At the hybrid DFT (HSE06) level, tetragonal MgZn4STe4 (I-4m2) (uniaxial strain ∥ [110]: +4.5%) shows a calculated lowest direct band-gap energy E_dir of 2.102 eV, a total energy per atom referenced to zero strain of 7.187 meV atom⁻¹ and a σ (uniaxial, tension positive) of 1.991 GPa.
At the DFT (PBEsol) level, BaIr2Ga5 (Immm) shows a compression modulus of 54 GPa.